First-principles data

r2SCAN meta-GGA predicts that La₂MnRh₃Ge₄ (space group No. 115) has an occupation n_4d per Rh atom of 8.4, an occupied Rh 4d band center relative to the Fermi level of -2.60 eV, an occupation n_4s per Ge atom of 1.4, an occupied Ge 4s band center relative to the Fermi level of -8.93 eV, an occupation n_4p per Ge atom of 2.8 and an occupied Ge 4p band center relative to the Fermi level of -3.13 eV.
r2SCAN meta-GGA gives VRuAs (space group Pnma) an occupation n_3d per V atom of 3.9, an occupied V 3d band center relative to the Fermi level of -1.60 eV, an occupation n_4d per Ru atom of 7.3, an occupied Ru 4d band center relative to the Fermi level of -2.77 eV, an occupation n_4s per As atom of 1.5 and an occupied As 4s band center relative to the Fermi level of -12.55 eV.
r2SCAN meta-GGA predicts that LaAg₃F₁₂ (space group No. 167) has an occupation n_4d per Ag atom of 8.9, a silver 4d band centre (filled states only, valence band top at zero) of -2.86 eV, an occupation n_5d per La atom of 0.8, a lanthanum 5d band centre (filled states only, valence band top at zero) of -2.74 eV, an occupation n_4f per La atom of 0.2 and a lanthanum 4f band centre (filled states only, valence band top at zero) of -1.96 eV.
r2SCAN meta-GGA gives HfZrAs (space group No. 62) an occupation n_5d per Hf atom of 3.2, an occupied Hf 5d band center relative to the Fermi level of -1.90 eV, an occupation n_4d per Zr atom of 3.1, an occupied Zr 4d band center relative to the Fermi level of -1.84 eV, an occupation n_4s per As atom of 1.4 and an occupied As 4s band center relative to the Fermi level of -11.89 eV.
r2SCAN meta-GGA predicts that MgAg₂Zn₂Ga₂ (space group No. 12) has an occupation n_4d per Ag atom of 9.8, an occupied Ag 4d band center relative to the Fermi level of -5.57 eV, an occupation n_3d per Zn atom of 10, an occupied Zn 3d band center relative to the Fermi level of -7.85 eV, an occupation n_4s per Ga atom of 1.6 and an occupied Ga 4s band center relative to the Fermi level of -6.22 eV.
r2SCAN+rVV10 gives Hg2ReF6 (space group Cmmm) an occupation n_5d per Hg atom of 10, an occupied Hg 5d band center relative to the Fermi level of -5.88 eV, an occupation n_5d per Re atom of 4.0, an occupied Re 5d band center relative to the Fermi level of -5.17 eV, an occupation n_2p per F atom of 5.5 and an occupied F 2p band center relative to the Fermi level of -5.39 eV.
r2SCAN meta-GGA predicts that BaAg₆Zn₆ (space group No. 71) has an occupation n_5p per Ba atom of 6.0, an occupied Ba 5p band center relative to the Fermi level of -13.45 eV, an occupation n_4d per Ag atom of 9.9, an occupied Ag 4d band center relative to the Fermi level of -5.05 eV, an occupation n_3d per Zn atom of 10 and an occupied Zn 3d band center relative to the Fermi level of -7.62 eV.
r2SCAN meta-GGA gives Rb₃KTl₂F₆ (space group No. 12) an occupation n_6p per Tl atom of 0.5, a thallium 6p band centre (filled states only, valence band top at zero) of -2.46 eV, an occupation n_2p per F atom of 5.8 and a fluorine 2p band centre (filled states only, valence band top at zero) of -1.99 eV.
r2SCAN meta-GGA gives MgCuIn3 (space group P21/c) an occupation n_3d per Cu atom of 9.8, an occupied Cu 3d band center relative to the Fermi level of -3.42 eV, an occupation n_5s per In atom of 1.3, an occupied In 5s band center relative to the Fermi level of -5.16 eV, an occupation n_5p per In atom of 2.2 and an occupied In 5p band center relative to the Fermi level of -3.43 eV.
r2SCAN meta-GGA gives NaPd3O4 (space group Pm-3n) an occupation n_4d per Pd atom of 8.4, an occupied Pd 4d band center relative to the Fermi level of -2.96 eV, an occupation n_2p per O atom of 4.9 and an occupied O 2p band center relative to the Fermi level of -3.86 eV.
r2SCAN meta-GGA predicts that La3Ir2Ge7 (space group Cmmm) has an occupation n_5d per La atom of 2.2, an occupied La 5d band center relative to the Fermi level of -2.89 eV, an occupation n_4f per La atom of 0.2, an occupied La 4f band center relative to the Fermi level of -1.65 eV, an occupation n_5d per Ir atom of 8.0 and an occupied Ir 5d band center relative to the Fermi level of -3.26 eV.
r2SCAN meta-GGA predicts that Ti3AuC (space group Cmcm) has an occupation n_3d per Ti atom of 2.8, an occupied Ti 3d band center relative to the Fermi level of -1.99 eV, an occupation n_5d per Au atom of 9.5, an occupied Au 5d band center relative to the Fermi level of -5.45 eV, an occupation n_2p per C atom of 3.4 and an occupied C 2p band center relative to the Fermi level of -3.47 eV.
r2SCAN meta-GGA gives Rh₃ZnC (space group No. 221) an occupation n_4d per Rh atom of 8.1, an occupied Rh 4d band center relative to the Fermi level of -2.73 eV, an occupation n_3d per Zn atom of 10, an occupied Zn 3d band center relative to the Fermi level of -6.88 eV, an occupation n_2p per C atom of 3.1 and an occupied C 2p band center relative to the Fermi level of -6.07 eV.
r2SCAN meta-GGA gives Ca₂RhPd₃Ge₄ (space group No. 115) an occupation n_4p per Ge atom of 3.0 and an occupied Ge 4p band center relative to the Fermi level of -3.43 eV.
r2SCAN+U gives RbCr2SnO8 (space group C2/m) an occupation n_4p per Rb atom of 6.0, an occupied Rb 4p band center relative to the Fermi level of -10.37 eV, an occupation n_3d per Cr atom of 3.9, an occupied Cr 3d band center relative to the Fermi level of -5.66 eV, an occupation n_5s per Sn atom of 0.6 and an occupied Sn 5s band center relative to the Fermi level of -8.86 eV.
r2SCAN meta-GGA predicts that Ag₄Al₃ (space group No. 12) has an occupation n_4d per Ag atom of 9.8, an occupied Ag 4d band center relative to the Fermi level of -5.59 eV, an occupation n_3p per Al atom of 2.4 and an occupied Al 3p band center relative to the Fermi level of -4.04 eV.
r2SCAN+rVV10 gives C₁₆H₁₅N₃ (space group No. 2) an occupation n_2p per C atom of 2.8, a carbon 2p band centre (filled states only, valence band top at zero) of -5.21 eV, an occupation n_1s per H atom of 0.7, a hydrogen 1s band centre (filled states only, valence band top at zero) of -5.69 eV, an occupation n_2p per N atom of 3.3 and a nitrogen 2p band centre (filled states only, valence band top at zero) of -4.76 eV.
r2SCAN meta-GGA predicts that Cs2NaSc3F12 (space group R-3m) has an occupation n_5p per Cs atom of 6.0, a cesium 5p band centre (filled states only, valence band top at zero) of -4.58 eV, an occupation n_3d per Sc atom of 1.0, a scandium 3d band centre (filled states only, valence band top at zero) of -2.16 eV, an occupation n_2p per F atom of 5.6 and a fluorine 2p band centre (filled states only, valence band top at zero) of -1.28 eV.
r2SCAN meta-GGA gives HoRh₂Ge₂ (space group No. 139) an occupation n_4p per Ge atom of 2.8 and an occupied Ge 4p band center relative to the Fermi level of -4.06 eV.
r2SCAN meta-GGA gives Sc₄CSe₂ (space group No. 65) an occupation n_3d per Sc atom of 1.9, an occupied Sc 3d band center relative to the Fermi level of -2.51 eV, an occupation n_2p per C atom of 3.5, an occupied C 2p band center relative to the Fermi level of -2.72 eV, an occupation n_4p per Se atom of 4.7 and an occupied Se 4p band center relative to the Fermi level of -5.03 eV.
r2SCAN+rVV10 predicts that RbSbS₆ (space group No. 14) has an occupation n_4p per Rb atom of 6.0, a rubidium 4p band centre (filled states only, valence band top at zero) of -10.62 eV, an occupation n_5s per Sb atom of 1.8, an antimony 5s band centre (filled states only, valence band top at zero) of -8.12 eV, an occupation n_5p per Sb atom of 2.4 and an occupation n_3p per S atom of 4.3.
r2SCAN meta-GGA gives GaIrS (space group Pmn21) an occupation n_4s per Ga atom of 1.2, a gallium 4s band centre (filled states only, valence band top at zero) of -5.86 eV, an occupation n_4p per Ga atom of 1.9, a gallium 4p band centre (filled states only, valence band top at zero) of -3.44 eV, an occupation n_5d per Ir atom of 7.8 and an iridium 5d band centre (filled states only, valence band top at zero) of -2.90 eV.
r2SCAN meta-GGA gives LaIrSbO (space group P4/nmm) an occupation n_5s per Sb atom of 1.6, an occupied Sb 5s band center relative to the Fermi level of -10.61 eV, an occupation n_5p per Sb atom of 3.4, an occupied Sb 5p band center relative to the Fermi level of -4.31 eV, an occupation n_2p per O atom of 4.7 and an occupied O 2p band center relative to the Fermi level of -4.62 eV.
r2SCAN meta-GGA gives Y₂Ti₄Si₃N₃ (space group No. 15) an occupation n_2p per N atom of 4.1 and an occupied N 2p band center relative to the Fermi level of -5.06 eV.